Simulation summary

formula, space group, functional, remark, result
rocksalt YTe, -, r2SCAN meta-GGA, -, middle principal plasma frequency normalised by the highest 1; integrated solar absorptance A_sol of an optically flat surface 42 %; visible light transmittance of a film 200 nm thick 1 %; plasmonic quality factor −ε_1/ε_2 at 555 nm 0.27; reflectance at 555 nm 29 %; difference in reflectivity between polarization directions at a wavelength of 555 nm 0 points
Ba1 Pd5, P6/mmm, r2SCAN meta-GGA, -, middle principal plasma frequency normalised by the highest 0.77; integrated solar absorptance A_sol of an optically flat surface 40 %; visible light transmittance of a film 10 nm thick 29 %; plasmonic quality factor −ε_1/ε_2 at 633 nm 0.42; reflectance at 633 nm 60 %; difference in reflectivity between polarization directions at a wavelength of 633 nm 14 points
Ca3FeSb, Pm-3m, r2SCAN meta-GGA, -, middle principal plasma frequency normalised by the highest 1; integrated solar absorptance A_sol of an optically flat surface 50 %; visible light transmittance of a film 10 nm thick 26 %; plasmonic quality factor −ε_1/ε_2 at 555 nm 0.05; reflectance at 555 nm 52 %; difference in reflectivity between polarization directions at a wavelength of 555 nm 0 points
Ag3 Br1, Pmma, r2SCAN meta-GGA, -, middle principal plasma frequency normalised by the highest 0.73; integrated solar absorptance A_sol of an optically flat surface 53 %; visible light transmittance of a film 10 nm thick 43 %; plasmonic quality factor −ε_1/ε_2 at 633 nm 0.00; reflectance at 633 nm 36 %; difference in reflectivity between polarization directions at a wavelength of 633 nm 26 points
Au1 Cs2, I4/mmm, r2SCAN meta-GGA, -, middle principal plasma frequency normalised by the highest 1; integrated solar absorptance A_sol of an optically flat surface 71 %; plasmonic quality factor −ε_1/ε_2 at 1550 nm 0.00; reflectance at 1550 nm 35 %; difference in reflectivity between polarization directions at a wavelength of 1550 nm 18 points
BaY4Ga2Te4, P63/mmc, r2SCAN meta-GGA, -, middle principal plasma frequency normalised by the highest 1; integrated solar absorptance A_sol of an optically flat surface 56 %; visible light transmittance of a film 10 nm thick 54 %; plasmonic quality factor −ε_1/ε_2 at 633 nm 0.00; reflectance at 633 nm 32 %; difference in reflectivity between polarization directions at a wavelength of 633 nm 9 points
Cd4 Ga1 Hg2 Li1, I4/mcm, r2SCAN meta-GGA, -, middle principal plasma frequency normalised by the highest 0.82; integrated solar absorptance A_sol of an optically flat surface 18 %; visible light transmittance of a film 10 nm thick 16 %; plasmonic quality factor −ε_1/ε_2 at 532 nm 1.75; reflectance at 532 nm 83 %; difference in reflectivity between polarization directions at a wavelength of 532 nm 1 points
Al6 Cu1 Pt2, P-3m1, r2SCAN meta-GGA, -, middle principal plasma frequency normalised by the highest 1; integrated solar absorptance A_sol of an optically flat surface 24 %; visible light transmittance of a film 10 nm thick 51 %; plasmonic quality factor −ε_1/ε_2 at 532 nm 1.23; reflectance at 532 nm 65 %; difference in reflectivity between polarization directions at a wavelength of 532 nm 17 points
Sc2Ti2N3, C2/m, r2SCAN meta-GGA, -, middle principal plasma frequency normalised by the highest 0.86; integrated solar absorptance A_sol of an optically flat surface 50 %; visible light transmittance of a film 200 nm thick 0.00 %; plasmonic quality factor −ε_1/ε_2 at 555 nm 0.00; reflectance at 555 nm 48 %; difference in reflectivity between polarization directions at a wavelength of 555 nm 12 points
Cu2 Ge1 Te3, Pm, r²SCAN+rVV10, -, middle principal plasma frequency normalised by the highest 0.90; integrated solar absorptance A_sol of an optically flat surface 58 %; visible light transmittance of a film 10 nm thick 53 %; plasmonic quality factor −ε_1/ε_2 at 1064 nm 0.32; reflectance at 1064 nm 52 %; difference in reflectivity between polarization directions at a wavelength of 1064 nm 37 points
InPb, I41md, r2SCAN meta-GGA, -, middle principal plasma frequency normalised by the highest 1; integrated solar absorptance A_sol of an optically flat surface 19 %; visible light transmittance of a film 10 nm thick 10 %; plasmonic quality factor −ε_1/ε_2 at 633 nm 1.01; reflectance at 633 nm 81 %; difference in reflectivity between polarization directions at a wavelength of 633 nm 1 points
C3 Mo1 Ti3, Cmcm, r2SCAN meta-GGA, -, middle principal plasma frequency normalised by the highest 0.85; integrated solar absorptance A_sol of an optically flat surface 46 %; visible light transmittance of a film 10 nm thick 25 %; plasmonic quality factor −ε_1/ε_2 at 633 nm 0.00; reflectance at 633 nm 49 %; difference in reflectivity between polarization directions at a wavelength of 633 nm 5 points
La2 Po3 Y1, P-3m1, r2SCAN meta-GGA, -, middle principal plasma frequency normalised by the highest 0.93; integrated solar absorptance A_sol of an optically flat surface 55 %; visible light transmittance of a film 10 nm thick 75 %; plasmonic quality factor −ε_1/ε_2 at 633 nm 0.00; reflectance at 633 nm 26 %; difference in reflectivity between polarization directions at a wavelength of 633 nm 7 points
Sc2 Se6 Sn1, P-31m, r²SCAN+rVV10, -, middle principal plasma frequency normalised by the highest 0.93; integrated solar absorptance A_sol of an optically flat surface 64 %; visible light transmittance of a film 200 nm thick 1 %; plasmonic quality factor −ε_1/ε_2 at 555 nm 0.00; reflectance at 555 nm 26 %; difference in reflectivity between polarization directions at a wavelength of 555 nm 1 points
Sr2AlRhO6, P63mc, r2SCAN meta-GGA, "only rough, in a semimetal", middle principal plasma frequency normalised by the highest 1
Pd3 Pt4 Ti1, I4/mmm, r2SCAN meta-GGA, -, middle principal plasma frequency normalised by the highest 1; integrated solar absorptance A_sol of an optically flat surface 29 %; visible light transmittance of a film 10 nm thick 15 %; plasmonic quality factor −ε_1/ε_2 at 800 nm 0.46; reflectance at 800 nm 75 %; difference in reflectivity between polarization directions at a wavelength of 800 nm 2 points